GLLB-SC predicts that Ge2BiSb3Te8 in Pm has a calculated band gap of 0.43 eV. TPSS gives LiNaCl2 in P4/mmm a volume of 20.2 Å³/atom.